DFT-HSE06 run on V_O with added H near the a-Hf0.5Zr0.5O2/a-SiO2 interface, 0.3 Å into the amorphous Hf0.5Zr0.5O2 from interface 1 (remark: one site in one model; a metastable level; this method missed its lab check) finished: transition level above valence band of amorphous Hf0.5Zr0.5O2 (+1/0) = 4.59 eV